Calculated properties

## InBa3Sb2O9 (space group P-3m1)
DFT-r2SCAN results
n(Sb 5s) per atom summed over filled states: 0.9
occupied Sb 5s band center relative to the Fermi level: -9.30 eV
n(Sb 5p) per atom summed over filled states: 1.1
occupied Sb 5p band center relative to the Fermi level: -7.16 eV
n(O 2p) per atom summed over filled states: 5.1
occupied O 2p band center relative to the Fermi level: -4.72 eV

## CdBF4Br (space group C2/m)
r2SCAN+rVV10 results
n(F 2p) per atom summed over filled states: 5.6
F 2p-band center vs. VBM (occupied states): -4.42 eV

## pyrochlore Mn2Lu2O7
r2SCAN+U results
n(Lu 5d) per atom summed over filled states: 1.1
Lu 5d-band center vs. VBM (occupied states): -3.20 eV
n(Lu 4f) per atom summed over filled states: 14
Lu 4f-band center vs. VBM (occupied states): -1.94 eV
n(Mn 3d) per atom summed over filled states: 4.7
Mn 3d-band center vs. VBM (occupied states): -3.75 eV

## Y-Mg-Rh-Ag compound Y3Mg3Rh2Ag (space group P-62m)
DFT-r2SCAN results
n(Y 4d) per atom summed over filled states: 2.2
occupied Y 4d band center relative to the Fermi level: -2.03 eV
n(Rh 4d) per atom summed over filled states: 8.6
occupied Rh 4d band center relative to the Fermi level: -2.29 eV
n(Ag 4d) per atom summed over filled states: 9.8
occupied Ag 4d band center relative to the Fermi level: -5.70 eV

## Ca-La-Ir compound CaLa3Ir (space group C2)
DFT-r2SCAN results
n(La 5d) per atom summed over filled states: 2.3
occupied La 5d band center relative to the Fermi level: -1.45 eV
n(La 4f) per atom summed over filled states: 0.1
occupied La 4f band center relative to the Fermi level: -1.87 eV
n(Ir 5d) per atom summed over filled states: 8.0
occupied Ir 5d band center relative to the Fermi level: -2.95 eV

## barium diselenide (BaSe2) (space group I4_1/amd)
r2SCAN+rVV10 results
n(Ba 5p) per atom summed over filled states: 6.0
Ba 5p-band center vs. VBM (occupied states): -12.95 eV
n(Se 4p) per atom summed over filled states: 4.8
Se 4p-band center vs. VBM (occupied states): -2.42 eV

## sodium rhodanide (NaSCN) (space group Pnma)
DFT-r2SCAN results
n(C 2p) per atom summed over filled states: 2.1
C 2p-band center vs. VBM (occupied states): -4.06 eV
n(N 2p) per atom summed over filled states: 3.8
N 2p-band center vs. VBM (occupied states): -3.36 eV
n(S 3p) per atom summed over filled states: 4.4
S 3p-band center vs. VBM (occupied states): -2.01 eV

## Mg-Ga-Sn compound MgGaSn2 (space group P4/mmm)
DFT-r2SCAN results
n(Sn 5p) per atom summed over filled states: 2.7
occupied Sn 5p band center relative to the Fermi level: -3.35 eV